| formula | system | functional | remark | quadrupole coupling C_Q of ¹⁷O [MHz] | field-gradient asymmetry η |
|---|---|---|---|---|---|
| low-density amorphous InGaZnO4 (5.24 g/cm³) | O atom (bonded to 1 In, 2 Ga and 1 Zn; 3.13 Å from the defect) at interstitial H (charge -1; as a hydroxyl; nearest metals Zn at 2.3 Å, Zn at 2.6 Å, In at 2.9 Å, In at 3.0 Å and In at 3.3 Å) | r²SCAN | such values missed their lab check; a learned potential made the glass; metals trap two of the electrons, and in HSE06 such forms are almost never as stable as charge +1 | 1.23 | 0.89 |